Calculated properties

Task: estimate the r2SCAN result for substitutional Te on the As site at the Ga-core 90° Shockley partial in GaAs in #216 (Burgers vector 1/6⟨112⟩, line along ⟨110⟩, glide plane (111), core structure: glide set, with the double-period reconstruction, one defect per 16.0 Å of line).
Answer: distance from Te to its nearest atom (at the core, charge +1) 2.66 Å, Löwdin charge of Te (at the core, charge +1) 0.27 e, distance of its best site from the core's centre (charge +1) 0.9 Å and excess Voronoi volume of its best site in the clean core (charge +1) 2.2 %

Task: estimate the r2SCAN result for Te on Si's site at the 90° Shockley partial in Si in Fd-3m (Burgers vector 1/6⟨112⟩, line along ⟨110⟩, glide plane (111), core structure: glide set, with the double-period reconstruction, one defect per 15.4 Å of line).
Answer: distance from Te to its nearest atom (at the core, charge +1) 2.59 Å, Löwdin charge of Te (at the core, charge +1) 0.33 e, Hirshfeld moment of Te (at the core, charge +1) 0.09 μB, distance of its best site from the core's centre (charge +1) 2.7 Å and excess Voronoi volume of its best site in the clean core (charge +1) 3.5 %